Simulation summary

We ran optB88-vdW//rev-vdW-DF2 on the reaction CH3C(O)N* → CH2C(O)N* + H* on Cu(111) (remark: the same calculation in rev-vdW-DF2 missed its lab check) and found that its activation barrier from the adsorbed reactant is 1.93 eV.
We ran optB88-vdW//rev-vdW-DF2 on CHNH2* → CNH2* + H* on the Si-terminated (10-11) surface of hexagonal MoSi2 (remark: the same calculation in rev-vdW-DF2 missed its lab check) and found that its activation barrier from the adsorbed reactant is 0.73 eV.
We ran rev-vdW-DF2 on the surface reaction SiHBr3_ads → SiBr3_ads + H_ads on single-crystal Mo(110) (remark: this method missed its lab check; it probably has a faster way to split; the saddle is mainly another motion than the bond's breaking; further bonds break past the saddle) and found that its activation barrier from the adsorbed reactant is 0.21 eV and its energy of the transition state relative to the gas-phase reactant is -0.80 eV.
We ran RPBE//rev-vdW-DF2 on the reaction Ru(cod)* → Ru(cyclo[CCH2CH2CHCHCH2CH2CH])* + H* on Ru(0001) (cod: 1,5-cyclooctadiene) and found that its activation barrier from the adsorbed reactant is 0.35 eV.
When the reaction SiH2SiH2* → 2 SiH2* on Si-terminated C54-TiSi2(111) is calculated with rev-vdW-DF2 (remark: this method missed its lab check; the saddle has no imaginary mode on a rigid slab), the activation barrier from the adsorbed reactant is 0.37 eV.
When the reaction CH3CH2CH3* → CH3CH2CH2* + H* on Si-terminated HfSi(210) (axes b < c < a) is calculated with rev-vdW-DF2 (remark: this method missed its lab check), the activation barrier from the adsorbed reactant is 1.06 eV and the energy of the transition state relative to the gas-phase reactant is 0.57 eV.
When the reaction CH2CCCHCHCH* → CH2CCCHCHC* + H* on Rh(211) is calculated with RPBE//rev-vdW-DF2, the activation barrier from the adsorbed reactant is 0.56 eV.
We ran RPBE//rev-vdW-DF2 on Ir(c-CH2CHCHCHCHCH)* → Ir* + c-CH2CHCHCHCHCH* on Ir(111) and found that its activation barrier from the adsorbed reactant is 1.55 eV.
We ran rev-vdW-DF2 on SiHCl2* → SiHCl* + Cl* on the Si-terminated Mo3Si(110) surface (remark: this method missed its lab check) and found that its activation barrier from the adsorbed reactant is 0.18 eV.
We ran r²SCAN+rVV10//rev-vdW-DF2 on CH3N(CH)CHCHN(CH2)CH2(ads) → CH3N(C)CHCHN(CH2)CH2(ads) + H(ads) on Ni-terminated δ-Ni2Si(100) (axes b < a < c) (remark: the same calculation in rev-vdW-DF2 missed its lab check) and found that its activation barrier from the adsorbed reactant is 0.91 eV.
We ran RPBE//rev-vdW-DF2 on the reaction Ni(CO)4* → Ni(CO)3* + CO* on Al/Ni-terminated NiAl(110) precovered with 6.4 CO per nm² (slab area 0.94 × 10⁻¹⁴ cm² per cell) (remark: the reactant is unbound in this method, so this means little) and found that its activation barrier from the adsorbed reactant is 1.80 eV.
When the surface dissociation step Si2Cl6(ad) → 2 SiCl3(ad) on NiSi(111), Ni/Si termination is calculated with optB88-vdW//rev-vdW-DF2 (remark: the same calculation in rev-vdW-DF2 missed its lab check; only an estimate, as no saddle converged), the activation barrier from the adsorbed reactant is 0.76 eV and the energy of the transition state relative to the gas-phase reactant is 0.06 eV.
We ran RPBE//rev-vdW-DF2 on the dissociation of adsorbed SiHN(C(CH3)(NCH(CH3)2))(CH(CH3)2) into adsorbed iPr-amd and adsorbed SiH on Co/Si-terminated CoSi(100) (iPr-amd: N,N'-diisopropylacetamidinate) and found that its activation barrier from the adsorbed reactant is 0.10 eV.
When SiCH2CHCH2(ads) → CH2CHCH2(ads) + Si(ads) on Si-terminated NiSi2(111) is calculated with rev-vdW-DF2 (remark: this method missed its lab check), the activation barrier from the adsorbed reactant is 0.80 eV.
When the reaction Al(CH3)2Cl* → Al(CH3)2* + Cl* on Al-terminated θ-CuAl2(001) precovered with 15.7 Al per nm² (slab area 1.46 × 10⁻¹⁴ cm² per cell) is calculated with r²SCAN+rVV10//rev-vdW-DF2 (remark: the same calculation in rev-vdW-DF2 missed its lab check on clean surfaces' barriers; the surface itself rearranges), the activation barrier from the adsorbed reactant is 0.36 eV, the reverse activation barrier from the separately adsorbed products is 0.22 eV, the energy of the transition state relative to the gas-phase reactant is -0.99 eV and the energy of the transition state less that on the clean surface, both relative to the gas is -0.05 eV.
When the surface reaction CH2CC_ads → CHCC_ads + H_ads on Al3Sc(111), Al/Sc termination is calculated with optB88-vdW//rev-vdW-DF2 (remark: the same calculation in rev-vdW-DF2 missed its lab check), the activation barrier from the adsorbed reactant is 0.49 eV.
We ran rev-vdW-DF2 on cyclo[CH(SiCl3)CHCHCHCH]* decomposition to (Cp)* and SiCl3* over Si-terminated TiSi(210) (indexed with b < c < a) (remark: this method missed its lab check) and found that its activation barrier from the adsorbed reactant is 0.64 eV and its energy of the transition state relative to the gas-phase reactant is -0.38 eV.
We ran rev-vdW-DF2 on Al(CH3CH(CH3)O)(CH3)* → Al(CH3)* + CH3CH(CH3)O* on the Al-terminated Al3Ti(110) surface (remark: this method missed its lab check; the saddle has no imaginary mode on a rigid slab) and found that its activation barrier from the adsorbed reactant is 0.53 eV.
When the reaction Al(Me-amd)Cl2* → Al(Me-amd)Cl* + Cl* on Al-terminated RuAl(100) (Me-amd: N,N'-dimethylacetamidinate) is calculated with r²SCAN+rVV10//rev-vdW-DF2 (remark: the same calculation in rev-vdW-DF2 missed its lab check; the top lies below the separated reactants or products), the activation barrier from the adsorbed reactant is 0.55 eV and the energy of the transition state relative to the gas-phase reactant is -1.92 eV.
When HCN* decomposition to CN* + H* over Mo/N-terminated β-Mo2N(001) is calculated with optB88-vdW//rev-vdW-DF2 (remark: the same calculation in rev-vdW-DF2 missed its lab check), the activation barrier from the adsorbed reactant is 0.32 eV and the energy of the transition state relative to the gas-phase reactant is -1.98 eV.
We ran r²SCAN+rVV10//rev-vdW-DF2 on the reaction HCN* → CH* + N* on Si-terminated Mo5Si3(110) (remark: the same calculation in rev-vdW-DF2 missed its lab check) and found that its activation barrier from the adsorbed reactant is 0.88 eV and its energy of the transition state relative to the gas-phase reactant is -0.89 eV.
We ran RPBE//rev-vdW-DF2 on the reaction Rh(C2H4)* → Rh* + C2H4* on Si-terminated MnP-type RhSi(011) (axes b < a < c) and found that its activation barrier from the adsorbed reactant is 1.34 eV.
We ran optB88-vdW//rev-vdW-DF2 on the reaction CH2CH2OH* → CHCH2OH* + H* on Co(0001) (remark: the same calculation in rev-vdW-DF2 missed its lab check) and found that its activation barrier from the adsorbed reactant is 0.49 eV.
When Ta(NH2)Br* dissociation into TaBr* + NH2* on the nitrogen-terminated (10-11) surface of ε-TaN is calculated with RPBE//rev-vdW-DF2, the activation barrier from the adsorbed reactant is 0.67 eV.